Computed values

Formula	Space group	Functional	Remark	Magnetization M [μ_B/atom]
O88RaSr7Ta32	#149	r2SCAN	-	0.00
F5MoTl2	#15	r2SCAN+U	-	0.00
BaGePd2	#59	r2SCAN	-	0.00
Hf3Te4	#12	LDA	-	0.00
OsMo7S16	Amm2	r2SCAN+rVV10	-	0.00
Cu24Ta7PSe32	P-43m	HSEsol	-	0.00
AgGe2Si21O48	P1	r2SCAN	-	0.01
ZrSiO4	I41/amd	r2SCAN	-	0.00
full-Heusler Fe2GaNb	-	r2SCAN	-	0.00
half-Heusler RhSbZr	-	r2SCAN+rVV10	-	0.00
ErN2Nb	#194	r2SCAN	4f moments left out	0.00
AsCd2Cl2	#14	r2SCAN+rVV10	-	0.00